Calculated properties

intermediate in the aqueous cleavage of the Si-Br bond of SiH2(SiH3)-Br (a cluster model of silicon after a halogen's etch) by HF2⁻, 3 further explicit waters, etchant at 1 mol/L, associative path; at this point: adduct by B3LYP-D4/C-PCM => Si-Br bond distance (bond to the leaving group) 2.973 Å, interatomic distance between Si and F in the new bond 1.701 Å, angle between the newly formed bond and the leaving-group bond 179 degrees